{"formula": "Bi₂TaO₅F", "sg": "#29", "xc": "r²SCAN", "mass density [g cm⁻³]": 9.47, "ΔE vs. competing phases [meV per atom]": -1, "atomisation energy per atom [eV per atom]": 5.33}
{"formula": "Mg2AuGa", "sg": "Fm-3m", "xc": "r²SCAN", "mass density [g cm⁻³]": 7.32, "atomisation energy per atom [eV per atom]": 2.78, "electronic DOS g(EF) [per eV per atom]": 0.311}
{"formula": "Tm₄RuHg₂Tl", "sg": "#123", "xc": "GGA-PBEsol", "mass density [g cm⁻³]": 12.83, "electronic DOS g(EF) [per eV per atom]": 0.55}
{"formula": "Cs₂KScF₆", "sg": "#225", "xc": "r²SCAN", "mass density [g cm⁻³]": 3.99, "ΔE vs. competing phases [meV per atom]": -42, "atomisation energy per atom [eV per atom]": 4.75}
{"formula": "tetragonal dimolybdenum boride", "sg": "#140", "xc": "r²SCAN", "mass density [g cm⁻³]": 9.24, "ΔE vs. competing phases [meV per atom]": 24, "atomisation energy per atom [eV per atom]": 6.14, "electronic DOS g(EF) [per eV per atom]": 0.66, "measured": "density 9.31 g/cm³ (CuAl2 type, X-ray density)"}
{"formula": "LiPd₂Pb", "sg": "#225", "xc": "r²SCAN", "mass density [g cm⁻³]": 10.66, "ΔE vs. competing phases [meV per atom]": 7, "atomisation energy per atom [eV per atom]": 3.58, "electronic DOS g(EF) [per eV per atom]": 0.40}
{"formula": "LaAuPb2", "sg": "P4/nmm", "xc": "r²SCAN", "mass density [g cm⁻³]": 11.18, "electronic DOS g(EF) [per eV per atom]": 0.487}
{"formula": "palladium chloride", "sg": "#58", "xc": "r²SCAN", "mass density [g cm⁻³]": 3.77, "ΔE vs. competing phases [meV per atom]": 38, "atomisation energy per atom [eV per atom]": 2.86, "measured": "density 4 g/cm³ (orthorhombic, 291 K); PdCl2 (phase not stated): cohesive energy 2.83 eV per atom (heats of formation)"}